C3Si5 in Pmm2 by DFT-PBEsol => E_f 0.50 eV per atom
L12 Pt3Ag in Pm-3m by DFT-r2SCAN => E_f 0.01 eV per atom